DFT results

According to PET-OMAD-S (machine-learned potential), PtGaTa6 (Pm-3) has a bulk modulus B of 199 GPa.

At the PET-OMat-S (machine-learned potential) level, RhNiCs2S4 (P2/m) (superlattice, 1/1 stacking) shows a bulk modulus B of 56 GPa.

At the DFT (PBEsol) level, ordered MoAs0.5P0.5 (Pmm2) (superlattice, 1/1 stacking) shows a bulk modulus B of 217 GPa.

According to DFT-LDA, Mo (Im-3m) has a bulk modulus B of 290 GPa. When it is measured, the bulk modulus is 272.5 GPa (bcc).

At the MACE-MPA-0 (machine-learned potential) level, Cu4AgCo (Amm2) (superlattice, 1/1 stacking) shows a bulk modulus B of 125 GPa.

According to PET-OMAD-S+D3(BJ) (machine-learned potential), Ca4SrBaSeTe5 (Cm) (superlattice, 1/1 stacking) has a bulk modulus B of 42 GPa.

According to MACE-MPA-0+D3(BJ) (machine-learned potential), Nb2LuYO8 (P-1) (superlattice, 2/2 stacking) has a bulk modulus B of 153 GPa.

At the EAM (force field) level, Al2NiCoTi (Pm) (superlattice, 1/1 stacking) (remark: doubtful: it relaxed to a cell whose proportions differ from the given one's by over 8%) shows a bulk modulus B of 96 GPa.

According to WC, InAgSeS (R3m) (superlattice, 1/1 stacking) has a bulk modulus B of 78 GPa.

According to PET-MAD-S 1.6 (machine-learned potential), Sn2Au3Ag3 (Pmm2) (superlattice, 1/1 stacking) has a bulk modulus B of 86 GPa.

At the PET-MAD-S 1.6 (machine-learned potential) level, TiTaSi (P4/nbm) (superlattice, 2/2 stacking) shows a bulk modulus B of 151 GPa.

According to r2SCAN meta-GGA, hcp Al (P63/mmc) has a bulk modulus B of 89 GPa. Experimentally, Al (fcc, Fm-3m) has a bulk modulus of 76 GPa (298 K, from elastic constants).

According to SevenNet-l3i5 (machine-learned potential), Sn2Co4CuMn (P4/mmm) (superlattice, 1/1 stacking) has a bulk modulus B of 136 GPa.

At the PET-OMat-S (machine-learned potential) level, Au4Pd4PtBa3 (C2/m) (superlattice, 1/1 stacking) shows a bulk modulus B of 82 GPa.

At the PET-OMAD-S (machine-learned potential) level, Zn4AuCuPt2La2 (P21/m) (superlattice, 2/2 stacking) (remark: doubtful: it relaxed to a cell whose proportions differ from the given one's by over 8%) shows a bulk modulus B of 91 GPa.

At the DFT (PBEsol) level, PtRuV2 (Pmmm) (superlattice, 1/1 stacking) shows a bulk modulus B of 267 GPa.

According to r2SCAN meta-GGA, GaAlTiCd (Pmmm) (superlattice, 3/3 stacking) has a bulk modulus B of 105 GPa.

At the PET-OMat-S (machine-learned potential) level, IrFe3Hf4 (P4/mmm) shows a bulk modulus B of 170 GPa.

At the PET-OMAD-S (machine-learned potential) level, LuYSrH8 (Pmmm) (superlattice, 1/1 stacking) shows a bulk modulus B of 43 GPa.

At the MACE-MPA-0 (machine-learned potential) level, In2AuCuPd6 (C2) (superlattice, 1/1 stacking) shows a bulk modulus B of 131 GPa.

According to DFT (PBEsol), LuY (P-3m1) (superlattice, 2/2 stacking) has a bulk modulus B of 46 GPa.

At the PET-OMat-S (machine-learned potential) level, W2Rh4CuNi (P4/nmm) (2 + 2 superlattice) shows a bulk modulus B of 260 GPa.

At the PET-MAD-S 1.6 (machine-learned potential) level, CuLaBaS3 (P21/m) shows a bulk modulus B of 50 GPa.

According to MACE-MPA-0 (machine-learned potential), Co6Nb4SiGe (P-3m1) (superlattice, 1/1 stacking) has a bulk modulus B of 226 GPa.

At the HSE06 hybrid DFT level, AgAu (Pmma) (1 + 1 superlattice) shows a bulk modulus B of 115 GPa.

At the rev-vdW-DF2 level, rock salt ZrC shows a bulk modulus B of 235 GPa. When it is measured, the bulk modulus is 223 GPa (cubic, polycrystal, 293 K).

At the PET-OMAD-S (machine-learned potential) level, Cd2Mg2SSe3 (Cm) shows a bulk modulus B of 50 GPa.

According to PET-OMAD-S (machine-learned potential), Ca3Ba3S5 (Cm) (superlattice, 1/1 stacking) has a bulk modulus B of 43 GPa.

At the HSE06 hybrid DFT level, Au2TiSc (Pmm2) (superlattice, 1/1 stacking) shows a bulk modulus B of 119 GPa.

At the SevenNet-0 (machine-learned potential) level, GaAlTa2Nb2 (P-6m2) (superlattice, 1/1 stacking) shows a bulk modulus B of 167 GPa.

At the Stillinger-Weber (force field) level, ZnCd5Se2Te4 (P3m1) shows a bulk modulus B of 48 GPa.

At the DFT (PBEsol) level, RbCsC2N2 (Pc) (superlattice, 2/2 stacking) shows a bulk modulus B of 17 GPa.